DFT results

TlMnScBr6 (space group P-31c, #163) | r2SCAN+U+rVV10 | average QTAIM charge of Tl 0.73 e | average QTAIM charge of Mn 1.36 e | average QTAIM charge of Sc 1.93 e | average QTAIM charge of Br -0.67 e
Y2Co3Si5 (space group Ibam) | DFT (r2SCAN) | volume magnetization μ$_{0M}$ 0.048 T | DOS spin polarization at E$_{F}$ -8 %
TiCrAgSe$_{4}$ (space group Ima2) | DFT (r2SCAN) | average QTAIM charge of Ag 0.37 e | average QTAIM charge of Cr 1.27 e | average QTAIM charge of Ti 1.75 e | average QTAIM charge of Se -0.85 e
Ti4CuAg (space group P4/mmm) | DFT (r2SCAN) | ħω_p (intraband, unscreened) 3.02 eV | lowest bare plasma energy over all polarisations 2.68 eV | first (lowest) plasmon energy 12.35 eV | plasmonic figure of merit −ε′/ε″ at 633 nm 0.05 | solar-weighted absorptance of an optically thick sample 40 % | T$_{lum}$ (film thickness 10 nm) 16 %
TiNiSi-type LaPtSn (space group Pnma) | DFT (r2SCAN) | wavelength of the dip in R(λ) 620 nm | minimum reflectance of the dip 40 %
CaAg2MgCl6 (space group R3) | hybrid DFT (HSE06) | calculated E$_{g}$ 4.4 eV
Y3Rh2AgIn3 (space group P-62m) | DFT (r2SCAN) | ħω_p 4.07 eV | RMS Fermi velocity 4.89 ×10⁵ m/s | product of electrical resistivity ρ and carrier mean free path λ 15.9 ×10⁻¹⁶ Ω m² | ħω_p,min 3.45 eV | largest principal plasma frequency 5.09 eV | ρ$_{0λ}$ along the best axis 11.7 ×10⁻¹⁶ Ω m²
ZnAg$_{2}$Mg$_{6}$ (space group P$\bar{3}$m1) | DFT (r2SCAN) | C$_{11}$ 107 GPa | C$_{12}$ 41.2 GPa | C$_{13}$ 16.7 GPa | C$_{33}$ 126 GPa | C$_{44}$ 19.3 GPa | C$_{14}$ -16.7 GPa
Zr$_{2}$AcLiN$_{4}$ (space group Cmcm) | DFT (r2SCAN) | energy separation ΔE to the next valence band 0.03 eV
FeCaP$_{2}$O$_{7}$ (space group P$\bar{1}$) | r2SCAN+U | antiferromagnetic ordering temperature 7.3 K | magnetic transition temperature (MFA) 12 K | Curie–Weiss temperature -3.6 K | magnon bandwidth W 2.0 meV | max. magnon speed 0.72 km s⁻¹ | minimum spin-wave velocity 0.32 km s⁻¹
Tl$_{2}$OHBr (space group P2$_{1}$/m) | r2SCAN+rVV10 | calculated E$_{g}$ 2.0 eV
VNp$_{2}$Ba$_{3}$O$_{9}$ (space group Cc) | r2SCAN+U | V 3d orbital occupancy per atom 3.1 | occupied V 3d band center relative to the valence band maximum -2.13 eV | O 2p orbital occupancy per atom 4.9 | occupied O 2p band center relative to the valence band maximum -3.59 eV